Computed values

* gaseous MoCl2(NMe2), name: dichloro(dimethylamido)molybdenum: ωB97M-V//ωB97X-D3(BJ) (remark: not checked against measurements) VIE 8.22 eV, adiabatic ionization potential 7.73 eV, electron affinity at the fixed neutral geometry 0.88 eV, EA_ad 1.40 eV, E(neutral) − E(anion) at the anion's equilibrium geometry 2.26 eV
* amorphous 2:3:1 indium-gallium-zinc oxide, O atom (bonded to 1 In, 1 Ga and 2 Zn at 1.90 to 2.22 Å), quenched structure 2, no defects: r2SCAN with semicore states (remark: such values missed their lab check; a learned potential made the glass) ¹⁷O quadrupole coupling constant (C_Q) 1.72 MHz
* aqueous cleavage of the Ga-O bond of Ga(OH)2(H2O)-OSn(OH)3 (a cluster model of an oxide of In, Ga, Zn or Sn, such as IGZO or ITO) by water, 3 extra explicit H2O, pure water, hydrolysis reaction: ωB97M-V/C-PCM//B3LYP-D4 (remark: this method missed its lab check; includes the metal's uptake of water; the metal may hold too few waters; forms with a further bridge, which can be much lower, were left out) Gibbs free energy of the reactant complex relative to the separated reactants at 25 °C -49.6 kJ mol⁻¹, transition-state Gibbs energy with respect to the separated reactants (Ga–O scission, 25 °C) -21.0 kJ mol⁻¹, product-complex free energy at 25 °C, referenced to the free reactants -39.8 kJ mol⁻¹
* monoclinic ZrO2 in P2_1/c, point defect As_{O}, charge +2, spin 1/2, on the O site with 3 Zr at a mean 2.09 Å, about C1 symmetry, nucleus: O with 4 Zr at 2.05 to 2.34 Å, 2.57 Å from the atom with the most spin: HSE06 (remark: this charge is never the stable one) ¹⁷O HFC principal value A_ii (lowest in magnitude) -9.92 MHz, ¹⁷O A-tensor eigenvalue of intermediate magnitude -10.1 MHz, principal component of A(¹⁷O) with the largest absolute value -20.9 MHz, core-polarization contribution to the ¹⁷O isotropic hyperfine coupling constant 2.63 MHz
* TiSi2 in Fddd, (111) surface, outer planes as cut: Si/Ti/Ti/Si at depths of 0.0/0.3/1.3/1.6 Å, axes: 4.8 × 8.3 × 8.5 Å: optB88-vdW//rev-vdW-DF2 (remark: not checked against measurements; in this method the crystal is unstable against its neighbouring phases) surface energy γ (at mid-range chemical potentials) 2.1 J m-2
* the reaction HF* + O* → OH* + F* on Ir(211): RPBE//rev-vdW-DF2 (remark: not checked against measurements) Δ_rE for separately adsorbed species -0.45 eV
* InMe3 adsorbed on dried amorphous SiO2, with strained, exposed Si and 1.4 free OH per nm², molecularly adsorbed at 0.69 per nm²: r2SCAN+rVV10 (remark: one small patch, and a learned potential made the glass; the surface is metastable, as it has a lower form; at best metastable, as a reacted form is lower in r2SCAN+rVV10) deformation energy of the surface 0.03 eV, adsorbate contribution to the deformation energy 0.06 eV, adsorbate-surface interaction energy relative to the deformed fragments -0.93 eV, dispersion component of the adsorption energy from the nonlocal correlation functional -0.34 eV
* intermediate of the gas-phase ligand exchange Rh(Me-amd)(CO)2 + AlH3 → RhH(CO)2 + AlH2(Me-amd), singlet, with both the old and the new bonds; Me-amd: N,N'-dimethylacetamidinate: ωB97X-D3(BJ) rhodium–nitrogen distance for the bond that the reaction cleaves 2.07 Å, Mayer bond index of the Rh-N bond that the reaction cleaves 0.38, aluminum–hydrogen distance for the bond that the reaction cleaves 1.83 Å, Mayer bond index of the Al-H bond that the reaction cleaves 0.36, Rh–H distance (bond formed in the reaction) 1.65 Å, Mayer bond index of the Rh-H bond that the reaction creates 0.58